Calculated properties

LaZnPS(11-20) [R-3m, rhombohedral] (10.8-Å-thick slab) was studied in r2SCAN, where its VBM depth below vacuum equals 4.3 eV.
A 2D sheet of titanium tin platinum selenide (TiSnPtSe6) [P312, trigonal] (number of layers: 4) was studied in r²SCAN+rVV10, where its VBM depth below vacuum equals 6.0 eV.
A 2D sheet of hafnium titanium tin sulfide (Hf2TiSnS8) [C2/m, monoclinic] (1 monolayer) was studied in rVV10, where its VBM depth below vacuum equals 6.5 eV.
Within MS2, the (11-20) surface of potassium barium antimonide (KBaSb) [P6_3/mmc, hexagonal] (8.9-Å-thick slab) is found to have a VBM depth below vacuum of 2.8 eV.
The (100) surface of magnesium sesquicarbide (Mg2C3) [C2/m, monoclinic] (9.3-Å-thick slab) was studied in HSE06, where its VBM depth below vacuum equals 4.5 eV.
The (100) surface of Na2TlPS4 [I-42m] (10.6 Å film) was studied in LDA, where its VBM depth below vacuum equals 5.5 eV.
A 2D sheet of strontium thallium oxide (SrTl2O2) [R-3m, rhombohedral] (1 monolayer) was studied in HISS, where its VBM depth below vacuum equals 5.9 eV.
Within HSE06, the (11-20) surface of sodium beryllium phosphide (NaBeP) [P-6m2, hexagonal] (14.6-Å-thick slab) is found to have a VBM depth below vacuum of 4.3 eV.
Within vdW-DF-cx, Ba2AgSbO6(100) [I4/m, tetragonal] (5.6-Å-thick slab) is found to have a VBM depth below vacuum of 5.1 eV.
Pb4SnSSe4(100) [I4/m, tetragonal] (14.3-Å-thick slab) was studied in N12-SX, where its VBM depth below vacuum equals 4.4 eV.
Sr2Cu2ZnO2S2(100) [I4/mmm, tetragonal] (6.0-Å-thick slab) was studied in HSE06, where its VBM depth below vacuum equals 4.5 eV.
Within HSE06, a 2D sheet of GeBiSbTe4 [Pm, monoclinic] (1 monolayer) (remark: doubtful) is found to have a VBM depth below vacuum of 5.5 eV.
Within PBEsol, the (11-20) surface of RbRuF6 [R-3m] (3.9 Å film) is found to have a VBM depth below vacuum of 7.5 eV.
The (010) surface of strontium silver bismuth selenide (SrAgBiSe3) [P2_1/m, monoclinic] (4.2-Å-thick slab) was studied in rev-vdW-DF2, where its VBM depth below vacuum equals 5.3 eV.
A (001) slab of RhAsTe (ca. 12 Å thick, outermost arsenic exchanged for bismuth) was studied in r2SCAN, where its VBM depth below vacuum equals 4.6 eV.
Within PBEsol, the (100) surface of bismuth oxyselenide (Bi2O2Se) [C2/c, monoclinic] (12.4-Å-thick slab) is found to have a VBM depth below vacuum of 4.4 eV. When Bi2O2Se (I4/mmm) is measured, the ionisation energy is 5.1 eV (n-type, valence band level).
Within SCAN+rVV10, CdHg4Se4Te(100) [I-4m2, tetragonal] (8.8-Å-thick slab) is found to have a VBM depth below vacuum of 5.3 eV.
Within LDA, the (11-20) surface of mercury lead oxide (HgPbO3) [R-3, rhombohedral] (11.6-Å-thick slab) is found to have a VBM depth below vacuum of 6.8 eV.
The (010) surface of MgZn3SSe3 [Cm] (10.0 Å film) was studied in HSE06, where its VBM depth below vacuum equals 6.6 eV.
CsIF(101) [I4/mmm, tetragonal] (8.5-Å-thick slab) was studied in optB86b-vdW, where its VBM depth below vacuum equals 4.5 eV.
Within LDA, a sheet of Bi5SbSe3Te6 [Cm] (2 layers) (remark: doubtful) is found to have a VBM depth below vacuum of 5.3 eV.
Within PBEsol, a (10-10) slab of rubidium sodium rhodium bromide (Rb2NaRhBr6) (roughly 13 angstroms thick, using the ordered phase's crystallographic axes, outermost rubidium atoms replaced by thallium) is found to have a VBM depth below vacuum of 5.8 eV.
Within r²SCAN+SOC, SiGe(100) [Pmma, orthorhombic] (H-terminated 7.8 Å slab) is found to have a VBM depth below vacuum of 4.7 eV.
Within HSE06, a 2D sheet of sodium tin bromide (NaSnBr3) [Cmc2_1, orthorhombic] (1 monolayer) is found to have a VBM depth below vacuum of 6.8 eV.